First-principles data

Mn₂Au₅Si (Pbam, orthorhombic)
functional: hybrid DFT (HSE06)
magnetic moment per atom: 1.16 μ_B/atom

Hf₂VS₄Se₂ (Cm, monoclinic)
functional: vdW-DF-C09
magnetic moment per atom: 0.12 μ_B/atom

Mn2Co3Au3 (Pmmm), on the lattice of Mn2Pd3Au3
functional: DFT (LDA)
magnetic moment per atom: 1.51 μ_B/atom

Al₇Mn₂ (C2/m, monoclinic)
functional: DFT-PBEsol
magnetic moment per atom: 0.33 μ_B/atom